| Formula | Space group | Method | Volume [Å³ per atom] |
|---|---|---|---|
| Tm3Ru | Pnma | DFT-r2SCAN | 24.9 |
| AgZnGaTe3 | I-42d | DFT-r2SCAN | 29.9 |
| CaGa2N2 | R-3m | DFT-r2SCAN | 13.2 |
| SrMg2Au4 | I4/mmm | DFT-r2SCAN | 20.5 |
| Fe3Zn5 | P4/mmm | DFT-r2SCAN | 13.2 |
| LiNd6O4(BO3)3F2 | C2/c | DFT-r2SCAN | 13.2 |
| ZrTi2N4 | Cmcm | DFT-r2SCAN | 10.4 |
| Ga2SiTe | I-42d | HSEsol | 25.2 |